Calculations on Au15Pd2Ba2 in R-3m with r²SCAN yield an average interband ε₂ between 800 and 2500 nm of 30.
Calculations on ordered Zr0.5Ti0.5NiCuAl in P-4m2 with r²SCAN yield an average interband ε₂ between 800 and 2500 nm of 35.